{"formula": "unsupported (001) nanosheet comprising 6 cationic layers of antipolar Pbca-HfO2", "case": "indexed with a = 10.0 Å, b = 5.2 Å, c = 5.0 Å, no adsorbates, La-doped in the first cation layer, 2 La on Hf sites and 1 O vacancy per 52 Å² cell", "xc": "LDA on r2SCAN+rVV10 geometries", "remark": "not checked against measurements", "La dissolution energy from hexagonal-phase La2O3, with monoclinic HfO2 as by-product [eV per La]": -0.691, "change in vacuum-level discontinuity on dopant incorporation (surface near the dopants minus remote surface) [eV]": -2.26}